Calculated properties

* 3C-SiC (F-43m), Gd on C's site, with the pure elements as reservoirs: rev-vdW-DF2 with HSE06 band edges (remark: not converged with the cell's size; the guest's 4f shell is frozen; not checked against measurements) formation energy with the Fermi level at midgap 8.90 eV, stable charge state q at midgap E$_{F}$ 2 e
* ruthenium (0001) surface with an ordered (2×2) oxygen adlayer in hcp hollows at 1/4 monolayer coverage, reaction BuSH → SBu* + H* (by S-H scission, on the surface's metal atoms; BuSH = butanethiol), 1.01 nm² periodic slab model: r²SCAN+rVV10 S–H separation at the saddle point for the bond that breaks 1.69 Å, lower bound on the saddle-point imaginary frequency 748 cm⁻¹, ZPE correction to the transition-state energy, relative to the separated reactants -0.13 eV
* RuCp2 adsorbed on bare anatase TiO2(101), coverage 0.86 per nm², intact: RPA+rSE@PBEsol//r²SCAN+rVV10 (remark: not checked against measurements) adsorption energy (negative if bound) -0.74 eV
* the gas-phase dissociative ionization e⁻ + GeCl3(OSiMe3) → GeCl2(OSiMe3)⁺ + Cl + 2 e⁻: ωB97M-V//ωB97X-D3(BJ) (remark: not checked against measurements) thermodynamic threshold (T = 0 K) 11.65 eV
* amorphous InGaZnO4 with 6.9 OH per nm², reaction [C4H9S]* + Ru(tmm)(CO)3 → [C4H9S]Ru(tmm)(CO)2* + CO (Ru(tmm)(CO)3 = tricarbonyl(trimethylenemethane)ruthenium) at a full inhibitor layer of butanethiol (bound by BuSH + OH* → C4H9S* + H2O; 5.2 per nm²), 1.16 nm² cell: optB88-vdW//r²SCAN+rVV10 (remark: not checked against measurements; a higher saddle may lie on the way; from a constrained structure, not a true saddle; one patch of a glass that a learned potential made; the slab has a lower form) energy of the transition state with respect to the separated reactants 2.11 eV, activation energy from the adsorbed state 2.85 eV
* the gas-phase reaction WCl4 + NH3 → WCl3(NH2) + HCl: PBE0-D3(BJ) modulus of the imaginary harmonic frequency of the transition structure 510 cm⁻¹, TS N-H bond distance (cleaving bond) 1.624 Å, TS W-Cl bond distance (cleaving bond) 2.679 Å, internuclear distance of the partially formed Cl-H bond in the activated complex 1.381 Å, internuclear distance of the partially formed W-N bond in the activated complex 1.996 Å
* the aqueous oxidation of the Si-Si bond of Si(SiH3)2(OH)-SiH3 (a cluster model of silicon) by HO2⁻, 2 further explicit waters, etchant at 1 mol/L, multistep oxidation: ωB97M-V/C-PCM//B3LYP-D4 (remark: this method missed its lab check) Gibbs free energy of association of the separated reactants into the reactant complex at 25 °C -12.3 kJ mol⁻¹, G(TS1) − G(separated reactants) for Si–O formation at 25 °C 9.8 kJ mol⁻¹, Gibbs free energy of the intermediate (adduct) relative to the separated reactants at 25 °C -2.7 kJ mol⁻¹, second transition-state free energy at 25 °C for silicon–oxygen bond formation with hydrogen transfer and cleavage of the Si–Si and O–O bonds, referenced to infinitely separated reactants 2.9 kJ mol⁻¹, Gibbs free energy of the product complex relative to the separated reactants at 25 °C -538.7 kJ mol⁻¹
* the gas-phase dissociative ionization e⁻ + Sn(SiCl3)Cl3 → SnCl3⁺ + SiCl3 + 2 e⁻: PBE0-D3(BJ)//ωB97X-D3(BJ) (remark: not checked against measurements) thermodynamic threshold (T = 0 K) 11.21 eV
* gaseous ZrHCl, name: chlorohydridozirconium: ωB97M-V//ωB97X-D3(BJ) Zr 5s contribution to the orbital from which the electron is removed in vertical ionisation 48 %, Zr 4d contribution to the orbital from which the electron is removed in vertical ionisation 45 %, portion of the vertically ionised orbital falling outside the shells occupied in the free atoms 5 %, root-mean-square radius of the orbital emptied on vertical ionisation 1.8 Å
* single ruthenium adatom at a close-packed step of Ta(110): transition-state theory on r²SCAN+rVV10 with PBEsol's prefactor (remark: this method missed its lab check on barriers; the program warned about an electronic state; the slab's magnetism may be an artefact) terrace diffusion hop rate per path at 25 °C 23 s⁻¹, terrace diffusion hop rate per path at 100 °C 3400 s⁻¹, terrace diffusion hop rate per path at 250 °C 1e+06 s⁻¹, terrace diffusion hop rate per path at 400 °C 2.5e+07 s⁻¹
* isolated neutral Br–Lu diatomic system, most stable electronic state found, E = 0 for the dissociated atoms: scalar-relativistic r²SCAN (remark: not checked against measurements) pair interaction energy at an interatomic distance of 0.35 Å 8544.8 eV, pair interaction energy at an interatomic distance of 0.4 Å 5799.4 eV, pair interaction energy at an interatomic distance of 0.45 Å 4076.9 eV, pair interaction energy at an interatomic distance of 0.5 Å 2935.4 eV, pair interaction energy at an interatomic distance of 0.6 Å 1551.2 eV, pair interaction energy at an interatomic distance of 0.7 Å 858.3 eV
* zincite (OZn), nitrogen-on-oxygen substitution (NO): r²SCAN with HSE06 band edges (remark: such peaks were too low in GaN; this method missed its lab check on levels) E$_{em}$ (radiative h⁺ capture, initial charge -1) 1.15 eV
* gas-phase dissociation VCl3(SMe)⁻ → VCl3 + SMe⁻: ωB97M-V//ωB97X-D3(BJ) (remark: not checked against measurements; far from the other functionals) 0 K dissociation energy 3.91 eV
* Al4Ca (I4/mmm), Al-Ca divacancy: RPBE (remark: the same calculation in r2SCAN missed its lab check on diffusion in compounds; a lower path may exist) basal-plane migration energy 1.62 eV, Q⊥c (formation plus migration), stoichiometric crystal at 300 °C 2.62 eV, diffusion barrier within the basal plane with the lowest metastable state along the pathway as the energy zero 1.45 eV
* chlorine-transfer step Cp2ScCl* + Al(CH$_{3}$)$_{2}$Cl* → Cp2Sc* + Al(CH$_{3}$)$_{2}$Cl$_{2}$* on Al$_{3}$Sc(111) with Al/Sc termination: rev-vdW-DF2 (remark: this method puts whole depositions too far uphill) ΔE$_{rxn}$ (species adsorbed separately) 0.37 eV
* aqueous conversion of [Cu(C5H7O2)(H2O)] (distorted T-shaped, singlet, ligand bound by 2 carbonyl O) to [Cu(C5H7O2)(H2O)2] (tetrahedral, singlet, ligand bound by 2 carbonyl O), balanced by liquid water; ligand, in any protonation state: acetylacetonate: r²SCAN-D4/SMD//B3LYP-D4 with no outer waters (remark: not checked against measurements) standard Gibbs energy difference (products − reactants) at 25 °C 11.0 kJ mol⁻¹
* the gas-phase dissociative ionization e⁻ + TaO(OMe)2 → TaO(OMe)⁺ + OCH3 + 2 e⁻: B2GP-PLYP-D3(BJ)//ωB97X-D3(BJ) (remark: not checked against measurements) thermodynamic threshold (T = 0 K) 12.23 eV
* gas-phase dissociative ionization e⁻ + SnH2Me2 → SnHMe2⁺ + H + 2 e⁻: B2GP-PLYP-D3(BJ)//ωB97X-D3(BJ) (remark: not checked against measurements) thermodynamic threshold (T = 0 K) 9.80 eV
* reaction SiCl3N(CH3)2* → N(CH3)2* + SiCl3* on Si/Ti-terminated C54-TiSi2(131) (axes a < b < c): harmonic transition-state theory on optB88-vdW//rev-vdW-DF2 (remark: the same calculation in rev-vdW-DF2 missed its lab check on barriers; only an estimate, as no saddle converged; further bonds break past the saddle) log10 of the rate constant of the forward reaction in s⁻¹ at 200 °C 3.7, log10 of the rate constant of the forward reaction in s⁻¹ at 300 °C 5.4, log10 of the rate constant of the forward reaction in s⁻¹ at 400 °C 6.6, log10 k$_{b}$ (s⁻¹ per site, unit coverages) at 300 °C -9.6, log10 of the reaction probability per incident gas molecule at 300 °C -2.1
* elementary step *H$_{2}$ + *F → *HF + *H on the Si-terminated (011) surface of IrSi (lattice parameters b < a < c): optB88-vdW//rev-vdW-DF2 (remark: the same calculation in rev-vdW-DF2 missed its lab check) E$_{a}$ relative to separately adsorbed reactants 1.52 eV
* hydroxylated ($\bar{1}$11) surface of monoclinic ZrO$_{2}$, with 4.5 bridging OH groups per nm², reaction C4H9S* + H2 → BuSH + H* at a full inhibitor layer of butanethiol (bound by BuSH + OH* → C4H9S* + H2O; 3.0 per nm²), 1.33 nm² periodic slab model: rev-vdW-DF2//r²SCAN+rVV10 (remark: r2SCAN+rVV10 missed its lab check on layers' densities and losses; the reference surface relaxed to a lower form; the surface rearranged as it relaxed) reaction energy to the adsorbed products, relative to the separated reactants 0.76 eV, reaction energy between isolated reactants and isolated products 1.86 eV, energy required to desorb the gaseous product 1.10 eV
* hydrogen-passivated silicon (110) surface outside the reaction site, reaction SnH3* → SnH* + H2(g) (elimination from an adsorbed fragment; the group's H leaves with one of its own H atoms) at two bonded surface atoms (Ge-SnH3 and Ge-H), 1.25 nm² simulation cell: HSE06-D3(BJ)//r²SCAN+rVV10 (remark: not checked against measurements; the surface rearranged as it relaxed) overall reaction energy, products separated 0.56 eV, reaction energy with products still adsorbed 0.50 eV, energy of desorption of the gaseous product 0.07 eV
* amorphous In-Ga-Zn-O (In:Ga:Zn = 2:2:1), 14 Zn atoms, undefected host, quenched structure no. 6: r2SCAN (remark: not checked against measurements; a learned potential made the glass) initial-state contribution to the zinc 1s binding-energy shift, averaged over the 8 atoms bonded to 4 O and referenced to the average of all zinc atoms 0.04 eV, initial-state contribution to the zinc 1s binding-energy shift, averaged over the 5 atoms bonded to 5 O and referenced to the average of all zinc atoms -0.06 eV
* amorphous SiO$_{2}$ surface bearing 4.1 OH groups per nm², tricarbonyl(cycloheptatriene)molybdenum adsorbed on a full inhibitor layer of acetic acid (bound by AcOH + OH* → C2H3O2* + H2O; 3.4 per nm²), less one molecule per cell,, 1.45 nm² periodic slab model: transition-state theory on ωB97M-V//r²SCAN+rVV10 (remark: not checked against measurements; one patch of a glass that a learned potential made; the slab has a lower form; with estimated vibrations) activation energy of non-dissociative desorption at 250 °C (Arrhenius) 0.72 eV, log10[k$_{des}$,mol (s⁻¹)] at 150 °C 9.4, log10[k$_{des}$,mol (s⁻¹)] at 250 °C 11.0, log10[k$_{des}$,mol (s⁻¹)] at 350 °C 12.1
* Br-atom loss on electron ionization of gaseous CoCl$_{2}$Br (products: CoCl$_{2}$⁺ + Br + 2 e⁻): PBE0-D3(BJ)//ωB97X-D3(BJ) (remark: not checked against measurements) thermodynamic threshold (T = 0 K) 11.81 eV
* reaction ClO$_{2}$F(g) + e⁻ → ClO$_{2}$⁺(g) + F⁻(g) + e⁻: B2GP-PLYP-D3(BJ)//ωB97X-D3(BJ) (remark: not checked against measurements) thermodynamic threshold (T = 0 K) 9.07 eV
* beta-Ga$_{2}$O$_{3}$ (C2/m), sodium-on-gallium substitution (NaGa), Ga_oct site, charge state -2, n$_{def}$ = 1 × 10²⁰ cm⁻³, scattering by free carriers not included: HSE06 (partly with r²SCAN force constants) + T-matrix and Boltzmann transport (remark: the same calculation in r2SCAN missed its lab check on dopants that give free carriers; the defect's scattering is probably a little low; the longest shear waves are probably too slow) average phonon-defect scattering rate at 1 THz due to force-constant changes only 0.26 ns⁻¹
* alpha-Ge, nitrogen-hydrogen pair (N$_{\mathrm{Ge}}$–H$_{\mathrm{i}}$), ground-state structure at each charge state q: HSE06 relaxation volume (charge state -1, electron reservoir at the VBM) -5.5 Å^3, relaxation volume in charge state -1 with the Fermi level at the conduction band minimum -13.7 Å^3
* the aqueous cleavage of the Zr-O bond of ZrF3-OZr(OH)3 (a cluster model of ZrO2) by water, 3 further explicit waters, in pure water, hydrolysis: r²SCAN-D4/SMD//B3LYP-D4 (remark: this method missed its lab check; the change with temperature is unreliable; the metal has fewer neighbors than in many solids, so may react far more easily than its film; the metal may hold too few waters; ωB97M-V's barriers on metals are below measured ones; forms with a further bridge, which can be much lower, were left out) lg(k/s⁻¹) per bond from Eyring theory in pure H2O at 80 °C 6.4, lg(k/s⁻¹) per bond from Eyring theory in pure H2O at 160 °C 7.5
* gold interstitial in amorphous Ti$_{37}$Al$_{27}$C$_{36}$, relaxed from the largest voids, site-averaged: r2SCAN (remark: a learned potential made the glass) magnetic moment of Au at the saddle point of the jump with the lowest migration barrier 0.0 Bohr magnetons, nearest-neighbor distance of Au at the saddle point of the lowest-barrier hop 2.41 Å
* gas-phase reaction cyclo[CH(CH3)CH2CH2CH2CH2] → cyclo[CH2CH2CH2CH2CH] + CH3: optB88-vdW//PBE0-D3(BJ) Δ$_{r}$H(298 K) 341.9 kJ mol⁻¹
* LaTe$_{2}$ (Pma2), crystal structure from r2SCAN, cell edges b, a, c in order of increasing length: PBEsol (remark: without dispersion, so weakly bound layers or chains may lie too far apart) ballistic-limit conductance per cross-sectional area, current crossing the (001) plane 0.0135 ×10¹⁵ S/m², ballistic-limit conductance per cross-sectional area, current crossing the (100) plane 0.0820 ×10¹⁵ S/m², ballistic-limit conductance per cross-sectional area, current crossing the (010) plane 0.0601 ×10¹⁵ S/m², ballistic-limit conductance per cross-sectional area, current crossing the (110) plane 0.0577 ×10¹⁵ S/m², ballistic-limit conductance per cross-sectional area, current crossing the (101) plane 0.0607 ×10¹⁵ S/m², ballistic-limit conductance per cross-sectional area, current crossing the (011) plane 0.0547 ×10¹⁵ S/m²